Calculated properties

According to r2SCAN+D3(BJ), HfTiNbSe$_{6}$ [R3] has a density of states within about 0.4 eV of the Fermi level of 0.460 states/eV per atom, a highest zone-centre vibration of the computed cell of 285.4 cm⁻¹ and an energy of mixing from Hf2NbSe6 and Ti2NbSe6 in the R-3 structure of 6.063 meV/atom.

According to LDA, FeNi$_{2}$HgN [P4/mmm] has a density of states within about 0.4 eV of the Fermi level of 0.933 states/eV per atom, a spin polarisation near the Fermi level of -27.52 % and a largest spin moment on one atom of 1.952 μB.